First-principles data

r2SCAN meta-GGA run on near-interfacial B atom occupying one C site in a stack of SiO2 on the polar planes of 4H-SiC, 4H-SiC(0001) Si-face/SiO2, interface no. 1, 3.8 Å on the semiconductor side (remark: one site in one model; one charge is only metastable; the same calculation in HSE06 missed its lab check) finished: transition level above valence band of 4H-SiC (+1/0) = -0.16 eV